Calculated properties

Q: What does PET-OMAD-S (machine-learned potential) give for a (100) slab of Al4CuRu (space group No. 97) (t_film = 9.0 Å)?
A: The E_surf is 1.8 J m⁻².

Q: What does r²SCAN+rVV10 give for a (010) slab of In3P2Sb (space group No. 44) (t_film = 13.1 Å) (remark: doubtful: it includes the strain energy of another functional's geometry)?
A: The E_surf is 0.8 J m⁻².

Q: What does DFT (PBEsol) give for a (11-20) slab of GaInNAs (space group No. 156) (t_film = 3.7 Å)?
A: The E_surf is 0.5 J m⁻².

Q: What does DFT (PBEsol) give for a (010) slab of Pb4SSeTe2 (space group No. 12) (t_film = 11.0 Å)?
A: The E_surf is 0.5 J m⁻².

Q: What does DFT (PBEsol) give for a (100) slab of PtBaSi3 (space group No. 107) (t_film = 4.4 Å)?
A: The E_surf is 1.0 J m⁻².

Task: estimate the DFT (PBE) result for a (001) slab of ZrSi2-type HfGe2 (t_film = 9.3 Å) (remark: doubtful: it includes the strain energy of another functional's geometry).
Answer: E_surf 1.1 J m⁻²

Task: estimate the vdW-DF-cx result for a (11-20) slab of Ge3C (space group No. 156) (t_film = 7.2 Å) (remark: doubtful: it includes the strain energy of another functional's geometry).
Answer: E_surf 0.6 J m⁻²

Task: estimate the PET-OMAD-S+D3(BJ) (machine-learned potential) result for a (11-20) slab of AlScYN3 (space group No. 156) (t_film = 4.8 Å).
Answer: E_surf 3.1 J m⁻²

Task: estimate the DFT (PBEsol) result for the (11-20) surface of PbSnSSe (space group R3m) (6.3 Å film).
Answer: E_surf 0.5 J m⁻²

Task: estimate the DFT (PBE) result for a (001) slab of HfTa2Si6 (space group No. 21) (t_film = 13.3 Å) (remark: doubtful: it includes the strain energy of another functional's geometry).
Answer: E_surf 2.4 J m⁻²

Q: What does DFT (PBEsol) give for a (11-20) slab of ilmenite NaSbO3 (t_film = 10.7 Å)?
A: The E_surf is 1.1 J m⁻².

Q: What does DFT (LDA) give for a (001) slab of FeAsS (space group No. 14) (t_film = 5.2 Å) (remark: doubtful)?
A: The E_surf is 1.4 J m⁻².

Task: estimate the DFT (LDA) result for a (100) slab of FeMgF4 (space group No. 65) (t_film = 13.3 Å) (remark: doubtful: it includes the strain energy of another functional's geometry).
Answer: E_surf 0.7 J m⁻²

Task: estimate the DFT (r2SCAN) result for a (101) slab of tetrataenite (FeNi) (t_film = 10.1 Å) (remark: doubtful: it includes the strain energy of another functional's geometry).
Answer: E_surf 2.4 J m⁻²

Task: estimate the DFT (PBE) result for a (11-20) slab of Si5C (space group No. 156) (t_film = 5.4 Å).
Answer: E_surf 0.9 J m⁻²

Task: estimate the DFT (PBEsol) result for a (010) slab of ZrGe2 (space group No. 63) (t_film = 7.4 Å).
Answer: E_surf 1.5 J m⁻²

Task: estimate the DFT (PBE) result for the (001) surface of Ta3Ge5Si (space group C2) (6.8 Å film).
Answer: E_surf 1.7 J m⁻²

Q: What does PET-OMat-S (machine-learned potential) give for a (110) slab of AgCo (space group No. 129) (t_film = 3.9 Å)?
A: The E_surf is 1.4 J m⁻².

Q: What does DFT (LDA) give for a (11-20) slab of Zn5S2Te3 (space group No. 160) (t_film = 4.1 Å) (remark: doubtful: it includes the strain energy of another functional's geometry)?
A: The E_surf is 0.3 J m⁻².

Task: estimate the DFT (PBE) result for the (010) surface of Bi4PO4Cl (space group C2/m) (7.8 Å film).
Answer: E_surf 0.4 J m⁻²

Q: What does DFT (PBEsol) give for the (11-20) surface of Hg2STe (space group R3m) (8.8 Å film)?
A: The E_surf is 0.1 J m⁻².

Task: estimate the DFT (r2SCAN) result for a (11-20) slab of HgCd4S5 (space group No. 160) (t_film = 8.3 Å).
Answer: E_surf 0.4 J m⁻²

Task: estimate the PET-MAD-S 1.6 (machine-learned potential) result for a (11-20) slab of Cd2Th (space group No. 191) (t_film = 10.0 Å).
Answer: E_surf 1.1 J m⁻²

Q: What does PW91 give for the (10-10) surface of Tl2As2TiS6 (space group P-3) (5.7 Å film) (remark: doubtful: it includes the strain energy of another functional's geometry)?
A: The E_surf is 0.3 J m⁻².